Calculated properties

At the PBE level, orthorhombic Hf2ZrTi2N5 (#44) shows a density of states N(E) averaged over approximately EF ± 0.4 eV of 0.407 states/eV per atom. According to PBEsol+SOC, the (10-10) surface of wurtzite GaP (P63mc) (6.6 Å film) has an E_vac − E_CBM of 3.88 eV. As measured, GaP (F-43m) has an electron affinity of 4 eV (300 K). At the PBEsol level, a (100)-oriented surface of tetragonal InGaTe5 (#82) (film 4.0 angstroms in thickness) shows an E_vac − E_CBM of 4.86 eV. At the r2SCAN level, a (110)-oriented surface of orthorhombic MgCdSe2 (#31) (film 7.6 angstroms in thickness) shows an E_vac − E_CBM of 4.34 eV. According to PBEsol, a (100)-oriented surface of T′-lanthanum cuprate (film 5.9 angstroms in thickness) has a surface energy per unit area of 1.10 J/m². At the PET-OMat-S (machine-learned potential) level, trigonal CrPtTe2 (#164) shows a Hill-averaged shear modulus GH of 14.21 GPa, an E_VRH of 40.21 GPa, a C11 of 113.7 GPa, a C12 of 70.35 GPa, a C13 of 54.70 GPa and a C33 of 120.2 GPa. At the rev-vdW-DF2 level, a sheet of monoclinic MoReS4 (#6) (1 layer thick) shows a work function Φ of 4.66 eV. According to MACE-MPA-0 (machine-learned potential), the (001) surface of rock-salt LaSb (Fm-3m) (16.4 Å film) has a surface energy per unit area of 0.47 J/m². At the PBEsol level, hexagonal La2Zn6PbSi3 (#187) (remark: doubtful: the cell and its end members may not have kept one structure) shows a formation energy referenced to the P6/mmm phases of LaZn3Si2 and LaZn3Pb2 of 27.38 meV per atom. At the PBE level, a neutral C interstitial in VF2 (P42/mnm) (24-atom cell) shows a maximum host-atom displacement of 1.899 angstrom. According to PW91, substitutional Te on the Se site (Te_Se) in orthorhombic MgCdSSe (#25) (site fraction 1/8) has a calculated largest eigenvalue gap in the neighborhood of the Fermi level of 1.528 eV and a calculated energy gap between occupied and unoccupied states of 1.528 eV. At the rSCAN level, substitutional Br on the Te site (Br_Te) in rock salt lanthanum monotelluride (site fraction 1/16) (remark: doubtful: it includes the strain energy of another functional's geometry) shows a ΔE_sub of 0.66 eV. According to PBEsol, a (11-20)-oriented surface of rhombohedral ZrVWC2 (#160) (film 4.6 angstroms in thickness) has a surface energy per unit area of 3.05 J/m². According to r2SCAN, the (111) surface of cubic K2PtBr6 (Fm-3m) (12.2 Å film) has a ⟨dNN⟩ of 2.713 angstrom, a geometric slab thickness excluding atomic radii of 8.862 angstrom and a closest atom–atom distance of 2.483 angstrom. At the PET-MAD-S 1.6 (machine-learned potential) level, Ti2ZnSi (Pmmm) shows an atomic volume of 14.8 Å³/atom. According to LDA, a (11-20)-oriented surface of rhombohedral silver cobalt oxide (#166) (film 5.7 angstroms in thickness) has a valence band maximum below the vacuum level of 4.81 eV. At the PET-OMat-S (machine-learned potential) level, orthorhombic TiNiGe2 (#31) shows an incompressibility of 112 GPa. At the PBEsol level, a (100)-oriented surface of orthorhombic Al5P2As3 (#44) (film 4.0 angstroms in thickness) shows an E_vac − E_CBM of 3.80 eV. According to PBE, a (100)-oriented surface of monoclinic Sc5InN6 (#12) (film 14.3 angstroms in thickness) has a calculated E_gap of 0.16 eV. At the r2SCAN level, tetragonal CsKH2F4 (#97) shows a directional harmonic mean hole mass ⟨1/mh*⟩⁻¹ of 2.316 mₑ. According to PBEsol, tetragonal Ti5C2N3 (#139) has an E_f of -1.57 eV atom⁻¹. At the r2SCAN level, Cl substituting for F in rhombohedral FeF3 (R-3c) (1 in 24) (remark: not the ground state) shows an a-axis length of 5.100 angstrom, a c-axis lattice parameter of 13.55 angstrom, an average nearest-neighbor distance at the 2-coordinate dopant site of 2.283 angstrom and a lattice volume change on a per-atom basis of 4.329 %. According to LDA, neutral antisite Si on the Ge sublattice (Si_Ge) in orthorhombic GeSi3O8 (#65) (48-atom host supercell, chemical potentials taken from the elemental phases) (remark: doubtful: it includes the strain energy of another functional's geometry) has a defect formation energy of -3.07 eV. At the PBE0@PBE level, monoclinic PbSnTe2 (#12) shows a calculated E_gap of 1.19 eV.